r²SCAN run on orthorhombic lanthanum hydroxycarbonate in #19, at 300 K finished: lattice thermal conductivity κ_L of an individual 100 nm crystallite along the a axis = 2.2 W/(m·K), single-grain lattice thermal conductivity κ_l (b axis, 100 nm grain) = 1.6 W/(m·K)
r2SCAN+U run on chromium potassium sulfate in #147, at 300 K finished: lattice thermal conductivity κ_L of an individual 100 nm crystallite along the a axis = 2.8 W/(m·K), single-grain lattice thermal conductivity κ_l (b axis, 100 nm grain) = 2.8 W/(m·K)
r²SCAN run on scandium selenite in #176, at 300 K finished: lattice thermal conductivity κ_L of an individual 100 nm crystallite along the a axis = 0.78 W/(m·K), single-grain lattice thermal conductivity κ_l (b axis, 100 nm grain) = 0.78 W/(m·K), lattice contribution to the thermal conductivity along c within one grain of size 100 nm = 2.7 W/(m·K)
r2SCAN+U run on FeVMoO7 in P-1, at 300 K finished: lattice thermal conductivity κ_L of an individual 100 nm crystallite along the a axis = 2.3 W/(m·K), single-grain lattice thermal conductivity κ_l (b axis, 100 nm grain) = 1.3 W/(m·K), lattice contribution to the thermal conductivity along c within one grain of size 100 nm = 1.8 W/(m·K)
r²SCAN run on Na2CaP4O12 in P4/nbm, at 300 K finished: lattice thermal conductivity κ_L of an individual 100 nm crystallite along the a axis = 2.0 W/(m·K), single-grain lattice thermal conductivity κ_l (b axis, 100 nm grain) = 2.0 W/(m·K)
r²SCAN run on CaO3 in Aea2, at 300 K finished: lattice thermal conductivity κ_L of an individual 100 nm crystallite along the a axis = 3.3 W/(m·K), single-grain lattice thermal conductivity κ_l (b axis, 100 nm grain) = 3.5 W/(m·K), lattice contribution to the thermal conductivity along c within one grain of size 100 nm = 2.8 W/(m·K)
r2SCAN+U run on kieserite-type CoSeO4·H2O, at 300 K finished: lattice thermal conductivity κ_L of an individual 100 nm crystallite along the a axis = 3.7 W/(m·K), single-grain lattice thermal conductivity κ_l (b axis, 100 nm grain) = 3.1 W/(m·K), lattice contribution to the thermal conductivity along c within one grain of size 100 nm = 3.1 W/(m·K)
r²SCAN run on chromium carbodiimide in #167, at 300 K finished: lattice thermal conductivity κ_L of an individual 100 nm crystallite along the a axis = 14 W/(m·K), single-grain lattice thermal conductivity κ_l (b axis, 100 nm grain) = 14 W/(m·K), lattice contribution to the thermal conductivity along c within one grain of size 100 nm = 13 W/(m·K)
r²SCAN run on K3NpO4(OH)2·2H2O in #14, at 300 K finished: lattice thermal conductivity κ_L of an individual 100 nm crystallite along the a axis = 0.86 W/(m·K)
r²SCAN run on CuB2S4O16 in #2, at 300 K finished: lattice thermal conductivity κ_L of an individual 100 nm crystallite along the a axis = 0.99 W/(m·K), single-grain lattice thermal conductivity κ_l (b axis, 100 nm grain) = 2.5 W/(m·K), lattice contribution to the thermal conductivity along c within one grain of size 100 nm = 1.8 W/(m·K)
r2SCAN+rVV10 run on Tm(OH)2Cl in #62, at 300 K finished: lattice thermal conductivity κ_L of an individual 100 nm crystallite along the a axis = 1.2 W/(m·K)
r2SCAN+U run on MnPtSnO6 in #102, at 300 K finished: lattice thermal conductivity κ_L of an individual 100 nm crystallite along the a axis = 12 W/(m·K), single-grain lattice thermal conductivity κ_l (b axis, 100 nm grain) = 12 W/(m·K), lattice contribution to the thermal conductivity along c within one grain of size 100 nm = 12 W/(m·K)